DFT results

[r2SCAN] Ga6Al5 in C2/m: C_abs/V of a small sphere in water (400–700 nm) = 3.5 μm²/μm³, C_abs/V of a small sphere in water (700–1350 nm) = 1.1 μm²/μm³
[r2SCAN] Al4 Cu1 Mg1 in Cmcm, orthorhombic: C_abs/V of a small sphere in water (400–700 nm) = 6.7 μm²/μm³, C_abs/V of a small sphere in water (700–1350 nm) = 2.3 μm²/μm³
[r2SCAN] Hf1 Mg4 Sc5 in P4/mmm, tetragonal: C_abs/V of a small sphere in water (400–700 nm) = 23 μm²/μm³, C_abs/V of a small sphere in water (700–1350 nm) = 6.3 μm²/μm³
[r2SCAN] Nb1 Sn6 V6 in P6/mmm, hexagonal: C_abs/V of a small sphere in water (400–700 nm) = 13 μm²/μm³, C_abs/V of a small sphere in water (700–1350 nm) = 4.6 μm²/μm³
[r2SCAN] Al7 Ba2 Sn1 in P-4m2, tetragonal: C_abs/V of a small sphere in water (400–700 nm) = 11 μm²/μm³, C_abs/V of a small sphere in water (700–1350 nm) = 4.1 μm²/μm³
[r2SCAN+U] VSbO2 in C2/m: C_abs/V of a small sphere in water (400–700 nm) = 25 μm²/μm³, C_abs/V of a small sphere in water (700–1350 nm) = 2.4 μm²/μm³
[r2SCAN] Ba2 Ga1 Pt2 in C2/c, monoclinic: C_abs/V of a small sphere in water (400–700 nm) = 22 μm²/μm³, C_abs/V of a small sphere in water (700–1350 nm) = 5.2 μm²/μm³
[r2SCAN] Au4 Cu1 Sn1 in Pmmm, orthorhombic: C_abs/V of a small sphere in water (400–700 nm) = 18 μm²/μm³, C_abs/V of a small sphere in water (700–1350 nm) = 2.5 μm²/μm³
[r2SCAN] Sr2Rh3PtSn4 in P-4m2: C_abs/V of a small sphere in water (400–700 nm) = 31 μm²/μm³, C_abs/V of a small sphere in water (700–1350 nm) = 5.9 μm²/μm³
[r2SCAN] B2 Ti1 V1 in Amm2, orthorhombic: C_abs/V of a small sphere in water (400–700 nm) = 12 μm²/μm³, C_abs/V of a small sphere in water (700–1350 nm) = 5.0 μm²/μm³
[r2SCAN] Al2 Ga2 Mg3 in Immm, orthorhombic: C_abs/V of a small sphere in water (400–700 nm) = 7.0 μm²/μm³, C_abs/V of a small sphere in water (700–1350 nm) = 2.0 μm²/μm³
[r2SCAN] Rh1 Ru1 Ta2 in C2/m, monoclinic: C_abs/V of a small sphere in water (400–700 nm) = 9.7 μm²/μm³, C_abs/V of a small sphere in water (700–1350 nm) = 3.9 μm²/μm³
[r2SCAN] V6CrCo in Pm-3: C_abs/V of a small sphere in water (400–700 nm) = 10 μm²/μm³, C_abs/V of a small sphere in water (700–1350 nm) = 2.6 μm²/μm³
[r2SCAN] In1 Ni1 Tm1 in P-62m, hexagonal: C_abs/V of a small sphere in water (400–700 nm) = 15 μm²/μm³, C_abs/V of a small sphere in water (700–1350 nm) = 6.4 μm²/μm³
[r2SCAN] Eu1 H6 Pt1 in R-3m, rhombohedral: C_abs/V of a small sphere in water (400–700 nm) = 2.4 μm²/μm³, C_abs/V of a small sphere in water (700–1350 nm) = 4.5 μm²/μm³
[r2SCAN] Zr2TcIr in Fm-3m: C_abs/V of a small sphere in water (400–700 nm) = 8.8 μm²/μm³, C_abs/V of a small sphere in water (700–1350 nm) = 4.3 μm²/μm³
[r2SCAN] Hf2 In3 Zn3 in Pmmm, orthorhombic: C_abs/V of a small sphere in water (400–700 nm) = 10 μm²/μm³, C_abs/V of a small sphere in water (700–1350 nm) = 5.7 μm²/μm³
[r2SCAN] Cu1 Hf4 Ru1 in P4/mmm, tetragonal: C_abs/V of a small sphere in water (400–700 nm) = 13 μm²/μm³, C_abs/V of a small sphere in water (700–1350 nm) = 5.2 μm²/μm³
[r2SCAN] Co1 Ga3 Rh2 in P4/mmm, tetragonal: C_abs/V of a small sphere in water (400–700 nm) = 16 μm²/μm³, C_abs/V of a small sphere in water (700–1350 nm) = 6.5 μm²/μm³
[r2SCAN] Heusler Fe2CrGa: C_abs/V of a small sphere in water (400–700 nm) = 12 μm²/μm³, C_abs/V of a small sphere in water (700–1350 nm) = 4.3 μm²/μm³
[r2SCAN] B1 Ni5 Sn1 in P4/mmm, tetragonal: C_abs/V of a small sphere in water (400–700 nm) = 17 μm²/μm³, C_abs/V of a small sphere in water (700–1350 nm) = 4.4 μm²/μm³
[r2SCAN] AgAu3 in Cmmm: C_abs/V of a small sphere in water (400–700 nm) = 35 μm²/μm³, C_abs/V of a small sphere in water (700–1350 nm) = 0.64 μm²/μm³
[r2SCAN] Al1 C1 Ti2 in R3m, rhombohedral: C_abs/V of a small sphere in water (400–700 nm) = 13 μm²/μm³, C_abs/V of a small sphere in water (700–1350 nm) = 6.7 μm²/μm³
[r2SCAN] La1 Mg4 Pt2 Sr1 in Amm2, orthorhombic: C_abs/V of a small sphere in water (400–700 nm) = 23 μm²/μm³, C_abs/V of a small sphere in water (700–1350 nm) = 6.1 μm²/μm³
[r2SCAN] Ir2 Sr1 Ta2 in I4/mmm, tetragonal: C_abs/V of a small sphere in water (400–700 nm) = 13 μm²/μm³, C_abs/V of a small sphere in water (700–1350 nm) = 8.3 μm²/μm³
[r2SCAN] Ba1 P1 Pd2 Sn1 in P4/nmm, tetragonal: C_abs/V of a small sphere in water (400–700 nm) = 29 μm²/μm³, C_abs/V of a small sphere in water (700–1350 nm) = 6.8 μm²/μm³
[r2SCAN] Mn1 Pd1 Rh1 Zn1 in F-43m, cubic: C_abs/V of a small sphere in water (400–700 nm) = 15 μm²/μm³, C_abs/V of a small sphere in water (700–1350 nm) = 5.0 μm²/μm³
[r2SCAN] AgAu6Sn in Amm2: C_abs/V of a small sphere in water (400–700 nm) = 25 μm²/μm³, C_abs/V of a small sphere in water (700–1350 nm) = 2.2 μm²/μm³
[r2SCAN] Mo1 Rh1 Ta4 in P4/mmm, tetragonal: C_abs/V of a small sphere in water (400–700 nm) = 12 μm²/μm³, C_abs/V of a small sphere in water (700–1350 nm) = 3.5 μm²/μm³
[r2SCAN+rVV10] Bi2 Cs1 Na1 Rb4 in P-6m2, hexagonal: C_abs/V of a small sphere in water (400–700 nm) = 15 μm²/μm³, C_abs/V of a small sphere in water (700–1350 nm) = 3.9 μm²/μm³
[r2SCAN] Cu2 Se1 Te1 in R3m, rhombohedral: C_abs/V of a small sphere in water (400–700 nm) = 56 μm²/μm³, C_abs/V of a small sphere in water (700–1350 nm) = 4.3 μm²/μm³
[r2SCAN+rVV10] ZrTa2Te6 in C2/m: C_abs/V of a small sphere in water (400–700 nm) = 17 μm²/μm³, C_abs/V of a small sphere in water (700–1350 nm) = 8.2 μm²/μm³